DFT results

formula & symmetry & system & theory & remark & a_iso(⁶⁷Zn) [MHz] & axial hyperfine parameter b(⁶⁷Zn) (where A∥ = a + 2b) [MHz] \\
\hline
wurtzite ZnO & P63mc & N on O's site next to Na on Zn's site, charge -1, spin 1/2, about C3v symmetry, nucleus: Zn with 4 O at 1.97 to 2.00 Å, 2.89 Å from the atom with the most spin & PBEsol on HSE06 geometries & the isotropic part lacks core polarization & -3.73 & 0.46 \\
bixbyite In2O3 & Ia-3, cubic & N–Zn complex (N_O–Zn_In), charge +3, spin 1/2, on the In site with 6 O at a mean 2.19 Å, about C1 symmetry, nucleus: Zn with 1 N at 1.93 Å and 3 O at 1.93 to 1.95 Å, part of the defect, 1.93 Å from the atom with the most spin & HSE06 & the isotropic part lacks core polarization & 15.3 & 4.92 \\